[r²SCAN+rVV10] In2GaNpCl6 (No. 146): NN Np–Cl separation = 2.74 Å, NN Ga–Cl separation = 2.95 Å, NN In–Cl separation = 2.99 Å
[r2SCAN] EuPdAl4Si2 (No. 123): nearest-neighbour spacing d(Si–Si) = 2.33 Å, NN Pd–Al separation = 2.53 Å, NN Eu–Si separation = 3.22 Å
[r²SCAN+rVV10] KV3Sb5 (No. 191): NN V–Sb separation = 2.72 Å, nearest-neighbour spacing d(V–V) = 2.72 Å, NN K–Sb separation = 3.85 Å
[r2SCAN] Ba2Zn2SbAsF2 (P4mm): NN Zn–As separation = 2.62 Å, NN Ba–F separation = 2.63 Å, NN Zn–Sb separation = 2.72 Å
[r²SCAN+rVV10] GdScCl6 (No. 5): NN Sc–Cl separation = 2.49 Å, NN Gd–Cl separation = 2.67 Å
[r²SCAN+rVV10] Sr3Sn2N2 (No. 11): NN Sn–N separation = 2.10 Å, NN Sr–N separation = 2.49 Å, nearest-neighbour spacing d(Sn–Sn) = 2.75 Å
[r²SCAN+rVV10] Tl2Np3SnS8 (R3m): NN Sn–S separation = 2.62 Å, NN Np–S separation = 2.64 Å, NN Tl–S separation = 2.93 Å
[r²SCAN+rVV10] C14H12BrNO4 (No. 5): NN H–N separation = 1.04 Å, NN H–O separation = 1.05 Å, NN C–H separation = 1.08 Å, NN C–O separation = 1.23 Å, nearest-neighbour spacing d(C–C) = 1.38 Å, NN C–Br separation = 1.91 Å
[r2SCAN] Cu6PS5Br (No. 161): NN P–S separation = 2.06 Å, NN Cu–S separation = 2.25 Å, NN Cu–Br separation = 2.64 Å
[r2SCAN] RbNdP4O12 (No. 15): NN P–O separation = 1.48 Å, NN Nd–O separation = 2.44 Å, NN Rb–O separation = 2.89 Å
[r2SCAN] Ba3YB24 (No. 123): nearest-neighbour spacing d(B–B) = 1.63 Å, NN Y–B separation = 3.05 Å, NN Ba–B separation = 3.10 Å
[r2SCAN] BaCuSn (C2/m): NN Cu–Sn separation = 2.57 Å, NN Ba–Cu separation = 3.23 Å
[r²SCAN+rVV10] Rb2Y2HfSe6 (No. 12): NN Hf–Se separation = 2.70 Å, NN Y–Se separation = 2.85 Å, NN Rb–Se separation = 3.39 Å
[r2SCAN] HfTiPdAu (No. 99): NN Ti–Au separation = 2.72 Å, NN Hf–Pd separation = 2.76 Å
[r2SCAN] Mg4Ru5P2 (No. 55): NN Ru–P separation = 2.27 Å, NN Mg–Ru separation = 2.71 Å
[r2SCAN] CrFe2Pd8 (No. 12): NN Fe–Pd separation = 2.60 Å, NN Cr–Pd separation = 2.67 Å
[r2SCAN] USnN (No. 129): NN U–N separation = 2.27 Å, nearest-neighbour spacing d(Sn–Sn) = 3.08 Å
[r2SCAN] Zr2MoRu (P4/mmm): NN Zr–Ru separation = 2.84 Å, NN Zr–Mo separation = 2.87 Å
[r²SCAN+rVV10] Sr4BiP2 (I-42d): NN Sr–P separation = 3.05 Å, NN Sr–Bi separation = 3.27 Å
[r2SCAN] Ni6IrPd (No. 123): NN Ni–Ir separation = 2.53 Å, nearest-neighbour spacing d(Ni–Ni) = 2.53 Å, NN Ni–Pd separation = 2.55 Å
[r²SCAN+rVV10] DyCo(CN)6·4H2O (No. 63): NN O–H separation = 0.97 Å, NN C–N separation = 1.16 Å, NN Co–C separation = 1.86 Å, NN Dy–O separation = 2.31 Å
[r²SCAN+rVV10] CsMnScS3 (Cmcm): NN Mn–S separation = 2.33 Å, NN Sc–S separation = 2.62 Å, NN Cs–S separation = 3.48 Å
[r2SCAN] SrNi4Sb2 (No. 166): nearest-neighbour spacing d(Ni–Ni) = 2.42 Å, NN Ni–Sb separation = 2.51 Å, NN Sr–Sb separation = 3.29 Å
[r²SCAN+rVV10] Sr3OSe2 (No. 15): NN Sr–O separation = 2.32 Å, NN Sr–Se separation = 3.10 Å
[r²SCAN+rVV10] ScBr4 (C2/m): nearest-neighbour spacing d(Br–Br) = 2.29 Å, NN Sc–Br separation = 2.64 Å
[r²SCAN+rVV10] TaNb2Te6 (No. 8): NN Nb–Te separation = 2.67 Å, NN Ta–Te separation = 2.67 Å
[r2SCAN] TaVAl2 (I4/mmm): nearest-neighbour spacing d(Al–Al) = 2.73 Å, NN Ta–V separation = 2.73 Å
[r2SCAN] CeY3S6 (No. 11): NN Y–S separation = 2.67 Å, NN Ce–S separation = 2.91 Å
[r²SCAN+rVV10] C16H14N2O5 (P-1): NN H–O separation = 0.98 Å, NN C–H separation = 1.08 Å, NN O–N separation = 1.23 Å, NN C–O separation = 1.34 Å, nearest-neighbour spacing d(C–C) = 1.36 Å
[r2SCAN] TaVIr2Ge2 (Pm): NN Ir–Ge separation = 2.50 Å, NN V–Ir separation = 2.50 Å, NN Ta–Ir separation = 2.56 Å
[r²SCAN+rVV10] La4NiSe3 (No. 13): NN La–Ni separation = 2.73 Å, NN La–Se separation = 2.99 Å
[r2SCAN] NiSbP (No. 14): NN Ni–P separation = 2.26 Å, NN Ni–Sb separation = 2.54 Å